Computed values

rhombohedral ThPa2Hf2P5 (space group No. 166) by r²SCAN → bulk modulus 137 GPa
tetragonal Eu2VO4 (space group No. 139) by r²SCAN+rVV10 → bulk modulus 170 GPa
orthorhombic RuRhSi (space group No. 62) by r²SCAN → bulk modulus 258 GPa
rhombohedral Mg5TeO6(TeO3)2 (space group No. 146) by r²SCAN+rVV10 → bulk modulus 57 GPa